crystal	symmetry	case	theory	remark	result
Lu2ScInN4	I-4m2	-2.25% biaxial strain in the (110) plane, other dimensions held	PBEsol	-	mean NN distance 2.240 Å; smallest first-neighbour distance of scandium 2.209 Å; distance from Sc to its farthest first-shell neighbor 2.298 Å
orthorhombic HfSi₂O₆	C222	-	revPBE	-	theoretical band gap 5.24 eV
monoclinic ZnSnGe₂O₇	C2	-	MACE-MPA-0 (machine-learned potential)	-	atomic volume 12.7 A^3/atom
Mn5FeSn2	Amm2	at 15 GPa	PBE	-	net magnetization 1.20 μB/atom
orthorhombic WRu₃O₈	Pmmm	+0.5% equibiaxial strain in (001)	PET-MAD-S 1.6 (machine-learned potential)	-	atomic volume 10.7 A^3/atom
InSe	-	freestanding sheet, in-plane εxx = εyy = +1.5%	PET-OMAD-S (machine-learned potential)	-	strain energy per atom 3.141 meV atom⁻¹; mean in-plane 2D stress (positive = tensile) 0.935 N/m
orthorhombic ZnMnTe₂	Pmmm	-	PET-OMat-S (machine-learned potential)	-	bulk modulus K 52 GPa
hexagonal TaAl₂	P6₂22	-	r²SCAN+SOC	-	electronic density of states near the Fermi level (within about 0.2 eV) 0.594 states/eV per atom
cubic SnSi₇	P4̄3m	-	PET-OMAD-S (machine-learned potential)	-	atomic volume 21.6 A^3/atom
tetragonal Pb₃Zr₂SnO₉	P4mm	-	PBE	-	effective mass of electrons 0.34 m_e
rhombohedral Mo₆NiSe₈	R3̄	-	PBE	-	formation enthalpy -0.41 eV per atom
tetragonal Zr₂CN	P4/mmm	at the lattice parameters of Ti₂CN	PBEsol	-	electronic density of states near the Fermi level (within about 0.2 eV) 0.221 states/eV per atom; average electron speed at the Fermi level 8.324 10⁵ m/s
Sn7Ge3C2	P3m1	-	TPSS	-	electronic density of states near the Fermi level (within about 0.4 eV) 0.280 states/eV per atom
tetragonal CdMnSeTe	I4̄m2	-	MACE-MPA-0 (machine-learned potential)	not the ground state	G_Hill 12.49 GPa; isotropic Young's modulus in the Voigt–Reuss–Hill (VRH) scheme 33.82 GPa; C11 61.28 GPa; C12 23.47 GPa; C13 33.10 GPa; C33 46.75 GPa
tetragonal Hf₂VCo	P4/mmm	-	WC	-	theoretical band gap 0.00 eV
rhombohedral Fe₃TeO₆	R3	uniaxial ε_[0001] = +1.5%, ε⊥ = 0	PBE	-	electronic density of states near the Fermi level (within about 0.2 eV) 0.741 states/eV per atom; near-EF spin polarization -35.96 %; max. atomic spin moment ms 3.661 μB; strain energy per atom 1.306 meV atom⁻¹; tension-positive uniaxial stress 2.678 GPa